{"formula": "C5Sn3", "sg": "P-43m, cubic", "xc": "PET-OMAD-S (machine-learned potential)", "mean atomic volume [A^3/atom]": 12.8}